Compound  Symmetry  System  Theory  Mean density of states in a window of roughly ±0.2 eV centred on EF [states/eV per atom]
La3IrNi2Sn3  P-62m  (10-10) surface, 19.2 Å film  r2SCAN  0.435
AgY2Se  Cmcm, No. 63  (0 0 1) facet, 4.1 Å thin film  LDA  0.858